Calculations on an ordered monolayer of the phosphonic acid C7H9O3P (R-PO(OH)2 → RPO3H* + H*, R = benzyl, H* on a surface anion) on bare m-HfO2(-111) surface with r2SCAN+rVV10 on rev-vdW-DF2 geometries (remark: this kind of calculation missed its lab check; at one density or more, a proton has passed between the heads, so the equation gives their average form; at one density or more, protons moved, so the layer isn't quite the equation's product) yield an energetically most favourable coverage on a per-molecule basis, of 2.29 and 4.58 of 2.29 molecules/nm².
With GGA-PBEsol, we obtain for Sc diffusion along the coincidence interface of Ru(0001) with Ti-terminated TiN(111) (domain-matched at 16:13 surface unit cells, 13.9° twist, TiN carrying strains of 0.3% and 0.3%) (remark: the same calculation in r2SCAN missed its lab check; an idealized interface) an energy penalty for substitutional occupancy by Sc relative to its most stable state there of 0.00 eV and an energy difference between the substitutional Sc–vacancy pair on Ru sites and the most stable state of Sc there of 1.49 eV.
With r2SCAN ΔSCF, we obtain for a Ti atom (bonded to 1 O at 2.02 Å and 4 N at 2.04 to 2.17 Å; 2.2 Å from the defect's centre; in the electrode's outer plane against the amorphous HfO2) at an N vacancy (in the electrode's outer plane against the amorphous HfO2) in a stack of amorphous HfO2 and amorphous SiO2 between TiN(001) electrodes with 1.7 more O per nm² (remark: atoms' shifts narrowly missed their lab check; one small model of the interface; the stack has a lower, rebuilt form) a XPS binding-energy shift of Ti 2p from the same atom's defect-free value of -0.29 eV.
Calculations on an In atom (bonded to 6 O; 3.68 Å from the defect) at interstitial H (charge -1; as a hydroxyl; nearest metals In at 2.6 Å, In at 2.7 Å, In at 2.7 Å, In at 3.0 Å and In at 3.1 Å) in amorphous In-Ga-Zn oxide (In:Ga:Zn = 4:1:1) with LAK on r2SCAN geometries (remark: such values missed their lab check, which had only other elements; a learned potential made the glass; it may ionize in a larger cell; metals trap two of the electrons, and in HSE06 such forms are almost never as stable as charge +1) yield a ¹¹⁵In C_Q of -74 MHz.
With r2SCAN ΔSCF on r2SCAN+rVV10 geometries, we obtain for a C atom (in C9H17N2Zr; bonded to H, 2 C and Zr; one of 5 alike) of reacted ZrCp(NMe2)3 (split into C9H17FN2Zr (with F from the slab, on F) and C2H6N (on Si)) on F/Si(100)-(2×1) (1 ML, one F per dimer atom) (θ = 0.85 nm⁻²) (remark: its lab check passed, but had no case like this; other products may be lower) a binding energy Eb of the carbon 1s level with respect to the vacuum level of the surface without adsorbates (calibrated to one measured line) of 290.18 eV.
With r2SCAN+rVV10, we obtain for the reaction O-H* + ZrCp(NMe2)3 → O-Zr(NMe2)3* + CpH (first ligand exchange) on α-cristobalite SiO2(101) with a single-silanol density of 4.9 nm⁻² (A_cell = 1.63 nm²) (remark: this method missed its lab check on barriers; a barrierless path may exist; a higher saddle may lie on the way; other bonds change too) a backward activation energy from the adsorbed product complex of 1.22 eV.
Calculations on a Ga atom (bonded to 4 O; 1.70 Å from the defect) at an O vacancy (charge +2; the missing O was bonded to 3 Ga; nearest metals Ga at 1.7 Å, Ga at 2.1 Å, Ga at 2.2 Å, Ga at 2.5 Å and Ga at 3.3 Å) in amorphous indium gallium oxide with an atomic In:Ga ratio of 1:5 with r²SCAN (remark: not checked against measurements; a learned potential made the glass; without the cell's charged background, about 0.2 eV higher per unit of positive charge; with the core hole its sign may differ) yield an initial-state Ga 1s core-level binding energy shift relative to the Ga average in the defect-free film of -0.19 eV and an initial-state contribution to the Ga 1s binding energy shift, referenced to the same atom with no defect present of -0.30 eV.
Calculations on the gas-phase dissociative electron attachment e⁻ + Hdmamp → (CH3)2NCH2C(CH3)2 + OH⁻ (parent molecule: 1-dimethylamino-2-methyl-2-propanol) with CCSD(T)//ωB97X-D3(BJ) (remark: not checked against measurements) yield a thermodynamic energy threshold E_thr at 0 K of 2.29 eV.
With DD-RSH-CAM, we obtain for a Sc dopant on a Cd site (Sc_Cd) in zinc blende CdS (F-43m, No. 216) a nearest-neighbour distance dNN of Sc (neighbour: S), charge +1 of 2.45 Å and a displacement of Sc from the lattice site in charge state +1 of 0.03 Å.
Calculations on the V_Ti–O complex in AlNTi2 (P6_3/mmc, No. 194) (O coordinated by 3 Al and 1 Ti) with r²SCAN (remark: rough, from a coarse k-mesh) yield a trace of the relaxation volume tensor of 3.3 Å^3.
With PBEsol ΔSCF on r2SCAN+rVV10 geometries, we obtain for a C atom (bonded to O and Mo, and to O of the surface) of intact adsorbed Mo(CO)6 on pristine (010) facet of β-phase Ga2O3 (θ = 0.73 nm⁻²) (remark: not checked against measurements; the surface is metastable, as it has a lower form; less sure, as electrons probably drifted into a level that the hole pulls down) a C 1s XPS chemical shift vs. C bonded to O and Mo in gaseous molybdenum hexacarbonyl of 0.38 eV.
With harmonic transition-state theory on r2SCAN+rVV10//rev-vdW-DF2, we obtain for the reaction CH3N(C)CHCH(O)N(CH3)CH3* → CH3N(C)CHCH(O)N(CH2)CH3* + H* on Co(0001) (remark: the same calculation in rev-vdW-DF2 missed its lab check on barriers; its magnetic state may differ from rev-vdW-DF2's) a log10 of the forward rate constant in s⁻¹ at 200 °C of 2.5, a log10 of the forward rate constant in s⁻¹ at 300 °C of 4.3, a log10 of the forward rate constant in s⁻¹ at 400 °C of 5.6 and a log10 kb (s⁻¹ per site, unit coverages) at 300 °C of 3.7.
With HSE, we obtain for the Cd-S pair (Cd_Ga–S_N) in wurtzite GaN (ground-state configuration in each charge state) (remark: it may have changed its form; not checked against measurements) a formation energy at +2% (001) biaxial strain relative to the unstrained crystal, charge state +1, Fermi level at the valence band maximum of -716 meV.
With r2SCAN ΔSCF on HSE06 geometries, we obtain for a Si atom (bonded to 1 H at 1.48 Å, 2 Si at 2.34 to 2.36 Å and 1 Ge at 2.39 Å; bonded to the added H; 1.5 Å into the Si0.75Ge0.25 from the Si0.75Ge0.25/SiO2 interface at the channel's upper face) at a Si vacancy with added 3 H (charge +1; 2.9 Å into the Si0.75Ge0.25 from the Si0.75Ge0.25/SiO2 interface at the channel's upper face) in a stack of HfO2/SiO2 on Si0.75Ge0.25(001) strained to Si (remark: atoms' shifts narrowly missed their lab check; one small model of the interface; the alloy is an ordered stand-in; the frozen core made Si's shifts 12% too large in test molecules) a Si 2p core-level shift relative to the mean binding energy inside defect-free Si0.75Ge0.25 of -0.07 eV.
With DFT-LDA, we obtain for untwisted (0°) bilayer GaSe under in-plane interlayer translation from AbbA BccB to AbbA CaaC (under a normal load of 1 GPa, stacking sequence read from the bottom, uppercase = anion) (remark: not checked against measurements) a shear-type domain boundary energy (Frenkel-Kontorova) of 0.903 eV/nm, an energy per unit length of a tensile strain soliton (FK model) of 1.460 eV/nm and a width of a tensile stacking boundary according to the Frenkel-Kontorova model of 5.29 nm.
Calculations on interstitial C atom at an edge-type threading dislocation (a-type) in AlN (P6_3mc, No. 186) (Burgers vector 1/3⟨11-20⟩, line along [0001], glide plane (1-100), core structure: 4 ring, one defect per 10.0 Å of line) with r²SCAN (remark: this method missed its lab check in Si; the clean core has a lower form, which was corrected for; the core shifts or is rebuilt, so it depends on the defects' spacing) yield a defect–dislocation binding energy for q = 0, positive for attraction of 4.96 eV, a defect–dislocation binding energy for q = +2, positive for attraction of 5.25 eV, a defect–dislocation binding energy for q = +1, positive for attraction of 4.83 eV, a defect–dislocation binding energy for q = -1, positive for attraction of 5.78 eV and a defect–dislocation binding energy for q = -2, positive for attraction of 6.42 eV.
Calculations on a surface Ti atom (bonded to 5 O, and to O of the adsorbate; 0.7 Å below the adsorbate-free surface's top heavy atom) beside intact adsorbed iPrOH on bare anatase TiO2(101) (coverage 0.86 per nm²) with r2SCAN ΔSCF on r2SCAN+rVV10 geometries (remark: less sure for a transition metal in a compound) yield a Ti 2p3/2 chemical shift referenced to the substrate's own Ti 2p3/2 line of 0.04 eV, a Ti 2p3/2 BE shift from the substrate line (initial-state part only) of -0.15 eV and a final-state contribution to the Ti 2p3/2 core-level shift relative to the substrate peak of 0.19 eV.
With RPBE//r2SCAN+rVV10, we obtain for a neutral Al atom on Si's site in Si(001)-2×1, clean, simulated with four surface dimers per cell (in-plane supercell area 1.18 nm²) (remark: r2SCAN+rVV10 missed its lab check; includes a rearrangement of the surface; may include the trapping of the dopant's carrier) a ΔE(9→2), negative when favorable of -0.45 eV.
Calculations on the B-H pair (B_Ga–H_i) in ZB AsGa (-1 charge state, C_3v configuration) with r²SCAN yield a B–H bond length at the defect (64-site supercell, single k-point) of 1.203 Å and a total spin moment m_spin of 0 μ_B.
With rev-vdW-DF2, we obtain for Hf(MeCp)2(CH3) adsorbed on Hf/N-terminated HfN(100) a total net Bader charge summed over the adsorbate atoms of -0.32 e, a ΔΦ upon adsorption (1 adsorbate per 1.54 nm²) of -0.39 eV and a highest unscaled harmonic adsorbate frequency ω_max of 3184 1/cm.
Calculations on gaseous Ru(CO)2(tBu-dad)⁺ (doublet, cation of: dicarbonyl(1,4-di-tert-butyl-1,4-diazabutadiene)ruthenium) with ωB97X-D3(BJ) yield a Ru–C distance (center to ligand) of 1.896 Å, a Ru–N distance (center to ligand) of 2.169 Å, a C–Ru–C valence angle of 85 °, a narrowest C–Ru–N angle of 99 °, a maximum bond angle θ(C-Ru-N) of 176 ° and a N–Ru–N valence angle of 77 °.
With binary-encounter-Bethe (BEB) theory on G0W0 levels//ωB97X-D3(BJ), we obtain for gaseous SeBr(NH2) (name: amidobromoselenium) (remark: not checked against measurements) an incident electron energy at maximum ionization cross section of 62 eV.
With r2SCAN ΔSCF, we obtain for an O atom (of a hydroxyl; neighbours In at 2.07 Å (which has 5 O), In at 2.30 Å (6 O), In at 2.47 Å (6 O); H at 1.010 Å; 1.01 Å from the defect) at interstitial H (charge +1; as a hydroxyl; nearest metals In at 2.6 Å, Zn at 2.6 Å, In at 2.6 Å, In at 2.7 Å and In at 3.2 Å) in amorphous indium zinc oxide with an atomic In:Zn ratio of 1:1 (remark: a learned potential made the glass; without the cell's charged background, about 0.2 eV higher per unit of positive charge) an oxygen 1s core-level binding energy minus its mean value in the film without defects of 1.24 eV.
With ωB97M-V//r2SCAN+rVV10, we obtain for the reaction Hf(tfac)3* + F* → Hf vacancy + HfF(tfac)3(g) (tfac = trifluoroacetylacetonate) at a top Hf atom (originally bonded to 6 F) on HfF4(100) (1.52 nm² cell) (remark: not checked against measurements; a state may be metastable; crowded by its periodic images) an energy cost of releasing the etch product from the surface into the gas phase of 4.46 eV.
With RPBE-D3//r2SCAN+rVV10, we obtain for O3 on hydroxylated α-Al2O3 (0001) with 5.1 on-top OH and 5.1 bridging OH groups per nm² (molecularly adsorbed at 0.73 per nm²) (remark: not checked against measurements; a bond of the surface opens) an E_ads (negative for stable adsorption) of -0.13 eV.
Calculations on the vacancy-H pair (Va_Zn–H_i) in zinc blende SeZn (F-43m, No. 216) (ground-state configuration in each charge state) with HSE (remark: not checked against measurements) yield a defect relaxation volume in charge state -1 at EF = E_VBM of -5.6 Å^3, a V_rel (q = -1, EF = CBM) of -17.2 Å^3, a rate of change of the formation energy with equibiaxial tensile strain in (001), charge -1, Fermi level at the top of the valence band of 19 meV/%, a strain sensitivity of the defect formation energy under [110] uniaxial tensile stress, signed minimum over orientations (q = -1, Fermi level at VBM) of 3 meV/% and a max ∂E_form/∂ε for [110] uniaxial stress, tension positive, maximum taken over orientations, charge state q = -1, εF = VBM of 15 meV/%.
Calculations on a Pt interstitial (Pt_i) in Al7GaN8 (Cm, No. 8) (alloy with ordered site occupancies) with DD-RSH-CAM (remark: a lower state may be missing; spin-orbit coupling matters here, and is left out; less sure for a partly filled d or f shell; a charge may not be stable; this method missed its lab check) yield a (2−/−) thermodynamic transition level above the valence band edge of 5.31 eV and a (2−/−) thermodynamic transition level below the conduction band edge of 0.68 eV.
With TASK on r2SCAN geometries, we obtain for As-doped diamond (Fd-3m) with [As] = 5.5×10²¹ cm⁻³ (3.12 at.% on C sites) (neutral dopants arranged periodically, fixed undoped r2SCAN cell, without spin-orbit interaction) (remark: not checked against measurements) a doping-induced valence band edge shift (aligned at the host cores) of 0.002 eV, an unfolded weight at the valence band edge Ev of 95 %, a fraction of the valence band edge state on arsenic of 4.7 %, a conduction-band shift ΔEc relative to the undoped crystal, aligned at the host cores of -0.348 eV, a spectral weight retained by the conduction band edge of 96 % and an As character at the bottom of the conduction band of 13 %.
Calculations on a W dopant on a Sb site (W_Sb) in BiSbTe3 (P2/m, No. 10) (alloy with ordered site occupancies) with HSE yield a nearest-neighbour distance dNN of W (neighbour: Te), charge +1 of 2.76 Å, a displacement of W from the lattice site in charge state +1 of 0.15 Å, a nearest-neighbour distance dNN of W (neighbour: Te), charge 0 of 2.82 Å and a displacement of W from the lattice site in charge state 0 of 0.20 Å.
Calculations on the reaction Hf-O + HCl → Hf-Cl + H-O of one molecule with one Hf-O bond in amorphous Hf2Si2O5N2 (at one 2.22 Å bond picked as typical, with the attacked Hf bonded to 4 O and 2 N, and the leaving O to 1 Si and 2 Hf at angles of 93° and 135° to the bond) with r2SCAN+rVV10 (remark: this method missed its lab check on reaction energies; a learned potential made the glass; other bonds change too; the search is unsure in glasses with a metal; the molecule splits at another bond first) yield a ΔG of reaction at 25 °C, 1 bar per gas of 0.36 eV, a ΔG of reaction at 400 °C, 1 bar per gas of 0.98 eV and a ΔG of reaction at 900 °C, 1 bar per gas of 1.78 eV.
Calculations on an N atom (bonded to 3 Si at 1.75 to 1.77 Å; 3.6 Å from the defect's centre; 0.9 Å into the 4H-SiC from the interface) at interstitial H (charge -1; 3.8 Å into the 4H-SiC from the interface) in a stack of N-incorporated SiO2 on 4H-SiC(11-20) with HSE06 ΔSCF (remark: atoms' shifts narrowly missed their lab check; one small model of the interface) yield a XPS binding-energy shift of N 1s from the same atom's defect-free value of -0.49 eV.
Calculations on CO on H-terminated Ge(111), all top-layer Ge dangling bonds capped by H (molecularly adsorbed at 0.80 per nm²) with r2SCAN+rVV10 yield a substrate deformation energy E_def,sub of 0.00 eV, an adsorbate distortion energy of 0.00 eV, an interaction energy of the deformed adsorbate and surface of -0.07 eV, a change in nonlocal dispersion energy on adsorption of -0.06 eV, a change in vibrational zero-point energy (ZPE) due to adsorption of 0.01 eV and a highest harmonic ν̃ of the adsorbate of 2187 1/cm.